Q: What does r2SCAN+U give for LiMn4O8 in Pm, #6?
A: The total magnetic moment per atom is 0.00 Bohr magnetons per atom.

Task: estimate the r²SCAN result for AgCd2GaS4 in Pmn21, #31.
Answer: total magnetic moment per atom 0.00 Bohr magnetons per atom